Hf2S2SeTe (Cm, No. 8), Cm order with 30% unlike pairs by rVV10 (remark: doubtful: a label or description may not fit the structure that was computed) → total energy minus that of the Pm configuration in which 60% of pairs are unlike -5.352 meV atom⁻¹